Simulation summary

formula	symmetry	case	expt.	functional	remark	result
Ta₂WSiC₄	P3m1	+0.75% (0001) biaxial strain	-	HSE06	-	theoretical bandgap 0.00 eV
ICl3	P-1	at 1 GPa	-	mTASK	doubtful	me* 0.80 mₑ
FeNb2Se6	C2/m	-	-	HISS	-	maximum spin magnetic moment on a single atom 3.316 Bohr magnetons
Ti₄IrCo	P4/mmm	sheared by +2.4% between the [100] and [001] axes	-	PBEsol	doubtful	magnetic moment per atom 0.03 μB per atom
NiAu₅Ga₂Bi₂	P3m1	-	-	PBEsol	-	mean density of states in a window of roughly ±0.2 eV centred on EF 0.400 states/eV per atom
Zr₂Ir₃CuSi₄	P-4m2	+3% (001) biaxial strain	-	PBEsol	-	mean density of states in a window of roughly ±0.2 eV centred on EF 0.489 states/eV per atom; mean in-plane stress σ∥ (positive = tensile) 4.098 GPa
rock-salt titanium carbide	-	-	longitudinal speed of sound = 10.12 km/s (ceramic, ultrasonic pulse-echo), transverse speed of sound = 6.1 km/s (ceramic, 96% dense, pulse-echo ultrasonic), Debye temperature = 845 K (calorimetric, per gram-atom basis, average or preferred value, low-temperature heat capacity)	MEAM (force field)	-	polycrystalline longitudinal sound velocity 9.904 km/s; transverse sound velocity vt of the polycrystalline aggregate 5.835 km/s; ΘD (elastic) 871.1 K
Na₂LaBiSe₄	P2/m	-	-	HSE06	-	heat of formation -1.38 eV/atom
Ru₂Sb₃	R-3c	-	-	PBEsol	-	crystal density 8.880 g/cc; average distance from each atom to its closest neighbor 2.591 Å; a 6.605 Å; unit-cell parameter c 16.85 Å; ⟨d⟩ from the Ru site to its 7 NNs 2.648 Å
Mg2TiSiN4	Pm	-	-	r2SCAN	-	ΔE vs. Pmn21 order 27.69 meV per atom
Li₃Y₃Pd₂PtSi₃	Imm2	-	-	PET-OMAD-S (machine-learned potential)	-	polycrystalline shear modulus in the Voigt-Reuss-Hill approximation 28.65 GPa; E_VRH 78.55 GPa; Hill-averaged Poisson ratio 0.371; polycrystalline longitudinal sound velocity 4.602 km/s; transverse sound velocity vt of the polycrystalline aggregate 2.085 km/s; ΘD (elastic) 275.6 K
Hf₂FeIr₃	Cmmm	-	-	r2SCAN	-	mean density of states in a window of roughly ±0.2 eV centred on EF 0.509 states/eV per atom; near-EF spin polarization -31.97 %; maximum spin magnetic moment on a single atom 2.683 Bohr magnetons
HfTiCo₂Ge₄	P4mm	-	-	MACE-MPA-0 (machine-learned potential)	-	lowest ω_opt(Γ) (< 0 if imaginary) 69.07 cm-1
BaSrCaLaTe4	P2/m	-	-	r2SCAN	-	incompressibility 40 GPa
Fe₆Ga₂N	Fm-3m	-	-	PBEsol	-	lowest ω_opt(Γ) (< 0 if imaginary) 140.3 cm-1
orthorhombic palladium monogermanide	-	-1.2% (001) biaxial strain	-	r2SCAN	-	first-shell Pd bond distance (max.) 2.997 Å; strain perpendicular to the (001) plane 1.361 %